Simulation summary

When the (11-20) surface of Cd3STe2 [P3m1] (11.1 Å film) is calculated with MGGAC, the ionisation energy is 6.0 eV.
We ran optB88-vdW on tin incorporated on the germanium sublattice (site 1 of 2) in ordered Ge0.375Si0.625 [I-42m, #121] (1 in 24) (remark: doubtful: it includes the strain energy of another functional's geometry) and found that its substitution energy is 0.4 eV.
We ran r²SCAN on the (10-10) face of Cu3Ni3Ti2 [R32, #155] (3.9 Å film) and found that its avg. NN distance rNN is 2.359 Å, its distance between the top and bottom atomic planes of the slab is 2.607 Å and its shortest interatomic contact is 2.305 Å.
When the (110) face of RuCaBa2O6 [Fm-3m, #225] (11.7 Å film) is calculated with r²SCAN (remark: not the ground state), the DOS within ~0.2 eV of EF is 0.302 states/eV per atom, the degree of spin polarisation around EF is 100 % and the largest local magnetic moment (spin contribution) is 1.533 Bohr magnetons.
We ran r²SCAN on the (0001) surface of Ru4Rh3 [P63/m] (6.4 Å film) and found that its avg. NN distance rNN is 2.588 Å, its distance between the top and bottom atomic planes of the slab is 4.289 Å and its shortest interatomic contact is 2.572 Å.
When SnRb2Br2Cl4 [I4/mmm, #139] is calculated with r²SCAN, the effective mass of electrons is 0.47 m₀.
We ran r2SCAN+rVV10 on ZrCa2O4 [Pbam, #55] and found that its theoretical max. energy gap near EF is 4.378 eV and its theoretical gap between the highest occupied and lowest unoccupied levels is 4.378 eV.
We ran HSE on a (110)-oriented slab of ordered CoGa0.5Al0.5 (about 8 Å thick) and found that its electron work function is 4.7 eV.